monoclinic Hg₃ZnF₄ (311) (P2₁/c, #14) | r2SCAN+rVV10 (remark: about 0.3 eV less on a face of like energy) | ionization potential (semilocal DFT): 6.18 eV | depth of the conduction band minimum below the vacuum level in semilocal DFT: 4.80 eV
monoclinic La₂Ta₂O₇Cl₂ (100) (C2/m, #12) | r2SCAN meta-GGA | ionization potential (semilocal DFT): 8.04 eV | depth of the conduction band minimum below the vacuum level in semilocal DFT: 4.49 eV
Hg2InGa2AlS8 (C2), (10-1) surface | r2SCAN+rVV10 | ionization potential (semilocal DFT): 7.06 eV | depth of the conduction band minimum below the vacuum level in semilocal DFT: 4.94 eV
RbScTe2O8 (P2/c), (010) surface | r2SCAN+rVV10 | ionization potential (semilocal DFT): 6.78 eV | depth of the conduction band minimum below the vacuum level in semilocal DFT: 4.62 eV
monoclinic CaAlGeN₃ (101) (P2₁, #4) | r2SCAN+rVV10 | ionization potential (semilocal DFT): 5.35 eV | depth of the conduction band minimum below the vacuum level in semilocal DFT: 1.52 eV
monoclinic Bi₂MoO₅Cl₂ (001) (C2/m, #12) | r2SCAN+rVV10 | ionization potential (semilocal DFT): 8.46 eV | depth of the conduction band minimum below the vacuum level in semilocal DFT: 6.01 eV
rhombohedral TlSbO₃ (0001) (R3̄, #148) | r2SCAN+rVV10 | ionization potential (semilocal DFT): 5.39 eV | depth of the conduction band minimum below the vacuum level in semilocal DFT: 2.71 eV
orthorhombic HgV₂O₆ (010) (Ccce, #68) | r2SCAN+rVV10 | ionization potential (semilocal DFT): 8.55 eV | depth of the conduction band minimum below the vacuum level in semilocal DFT: 7.23 eV
orthorhombic LiGaO₂ (100) (Pmc2₁, #26) | r2SCAN+rVV10 | ionization potential (semilocal DFT): 7.75 eV | depth of the conduction band minimum below the vacuum level in semilocal DFT: 3.97 eV
rhombohedral CaAl₂S₄ (0001) (R3̄m, #166) | r2SCAN+rVV10 | ionization potential (semilocal DFT): 5.66 eV | depth of the conduction band minimum below the vacuum level in semilocal DFT: 3.47 eV
tetragonal K₂LiCuTe₂ (100) (P4̄m2, #115), atoms: as cut | r2SCAN+rVV10 (remark: from the mean of two faces 0.7 eV apart) | ionization potential (semilocal DFT): 3.86 eV | depth of the conduction band minimum below the vacuum level in semilocal DFT: 2.18 eV
orthorhombic K₅SbSe₄ (130) (Cmc2₁, #36) | r2SCAN+rVV10 (remark: a learned potential puts a cut that couldn't be used 0.07 J/m² lower) | ionization potential (semilocal DFT): 3.65 eV | depth of the conduction band minimum below the vacuum level in semilocal DFT: 2.31 eV
hexagonal Rb₄Ca₃WO₈ (101̄0) (P6₃/mmc, #194) | r2SCAN+rVV10 (remark: about 0.9 eV less on a face of like energy; a learned potential puts a cut that couldn't be used 0.06 J/m² lower) | ionization potential (semilocal DFT): 3.96 eV | depth of the conduction band minimum below the vacuum level in semilocal DFT: 1.33 eV
Pt2Br3F5 (P2/c), (010) surface | r2SCAN+rVV10 | ionization potential (semilocal DFT): 8.03 eV | depth of the conduction band minimum below the vacuum level in semilocal DFT: 6.76 eV
hexagonal CsYTe₂ (0001) (P6₃/mmc, #194) | r2SCAN+rVV10 (remark: about 3.2 eV more on a face of like energy) | ionization potential (semilocal DFT): 1.67 eV | depth of the conduction band minimum below the vacuum level in semilocal DFT: 0.06 eV
tetragonal MnGeO₄ (100) (I4₁md, #109) | r2SCAN+rVV10 | ionization potential (semilocal DFT): 8.07 eV | depth of the conduction band minimum below the vacuum level in semilocal DFT: 6.67 eV
hexagonal Na₃Al₂H₉ (101̄0) (P6₃/m, #176) | r2SCAN+rVV10 (remark: about 1.6 eV more on a face of like energy) | ionization potential (semilocal DFT): 4.30 eV | depth of the conduction band minimum below the vacuum level in semilocal DFT: 1.23 eV
monoclinic MgSnO₂(OH)₂ (001) (P2₁/c, #14), against: CdTe | r2SCAN+rVV10 | ionization potential (semilocal DFT): 6.90 eV | depth of the conduction band minimum below the vacuum level in semilocal DFT: 3.26 eV
Rb3BaSrTaO6 (C2), (10-1) surface | r2SCAN meta-GGA | ionization potential (semilocal DFT): 3.47 eV | depth of the conduction band minimum below the vacuum level in semilocal DFT: -0.04 eV
triclinic BaLa₆O₄(PO₄)₄ (2̄11) (P1̄, #2), against: InP | r2SCAN meta-GGA | ionization potential (semilocal DFT): 6.72 eV | depth of the conduction band minimum below the vacuum level in semilocal DFT: 1.42 eV
orthorhombic Na₂SO₄ (001) (Fddd, #70) | r2SCAN meta-GGA (remark: about 2.1 eV less on a face of like energy) | ionization potential (semilocal DFT): 7.49 eV | depth of the conduction band minimum below the vacuum level in semilocal DFT: 1.52 eV
NaTlAs4O12 (C2/m), (011) surface | r2SCAN+rVV10 (remark: about 0.7 eV less on a face of like energy) | ionization potential (semilocal DFT): 8.73 eV | depth of the conduction band minimum below the vacuum level in semilocal DFT: 6.69 eV
monoclinic NaPtAsS₂ (001) (P2₁, #4), against: InP | r2SCAN+rVV10 | ionization potential (semilocal DFT): 4.53 eV | depth of the conduction band minimum below the vacuum level in semilocal DFT: 2.61 eV
orthorhombic Cd₅(SH)S₄Cl (010) (Pmn2₁, #31) | r2SCAN+rVV10 | ionization potential (semilocal DFT): 7.68 eV | depth of the conduction band minimum below the vacuum level in semilocal DFT: 5.87 eV
monoclinic Na₂Bi₂Ti₃O₁₀ (010) (Pc, #7), against: CdTe | r2SCAN+rVV10 (remark: a learned potential puts a cut that couldn't be used 0.40 J/m² lower) | ionization potential (semilocal DFT): 6.20 eV | depth of the conduction band minimum below the vacuum level in semilocal DFT: 3.27 eV
InSiS3 (R-3), (0001) surface | r2SCAN+rVV10 | ionization potential (semilocal DFT): 6.32 eV | depth of the conduction band minimum below the vacuum level in semilocal DFT: 4.61 eV
orthorhombic Cs₂AgCl₃ (012) (Pnma, #62), against: InP | r2SCAN+rVV10 (remark: about 0.5 eV more on a face of like energy) | ionization potential (semilocal DFT): 5.68 eV | depth of the conduction band minimum below the vacuum level in semilocal DFT: 2.14 eV
orthorhombic Li₂CdSnS₄ (010) (Pmn2₁, #31) | r2SCAN+rVV10 | ionization potential (semilocal DFT): 6.31 eV | depth of the conduction band minimum below the vacuum level in semilocal DFT: 3.74 eV
orthorhombic Rb₂MgSiTe₂Se₂ (101) (P2₁2₁2, #18) | r2SCAN+rVV10 | ionization potential (semilocal DFT): 4.02 eV | depth of the conduction band minimum below the vacuum level in semilocal DFT: 1.75 eV
trigonal Ga₂AlSe₂S₂ (0001) (P3̄m1, #164) | r2SCAN+rVV10 | ionization potential (semilocal DFT): 7.45 eV | depth of the conduction band minimum below the vacuum level in semilocal DFT: 5.62 eV
trigonal LiAgF₆ (0001) (P3̄1c, #163) | r2SCAN+rVV10 | ionization potential (semilocal DFT): 10.58 eV | depth of the conduction band minimum below the vacuum level in semilocal DFT: 8.57 eV
2H-YCuO2 (P63/mmc), (10-10) surface | r2SCAN meta-GGA | ionization potential (semilocal DFT): 5.06 eV | depth of the conduction band minimum below the vacuum level in semilocal DFT: 2.10 eV